First-principles data

Calculations on Ba3SiTe4Br2 (Cmc21) with HSE06 yield a calculated direct band gap of 2.51 eV and a calculated electronic band gap E_g with SOC included of 2.29 eV.
With HSE06, we obtain for CsLiGa2S2Cl4 (C2/c) a calculated direct band gap of 4.77 eV, a calculated electronic band gap E_g with SOC included of 4.76 eV, a crystallographic density D_x of 2.49 g/cc and an energy above the lowest-energy combination of other phases of 43 meV atom⁻¹.
With HSE06, we obtain for CaSnTe2 (C2/m) a calculated direct band gap of 1.33 eV and a calculated electronic band gap E_g with SOC included of 1.10 eV.
Calculations on Li2MgSn2Te4 (R-3m) with HSE06 yield a calculated direct band gap of 1.28 eV and a calculated electronic band gap E_g with SOC included of 0.96 eV.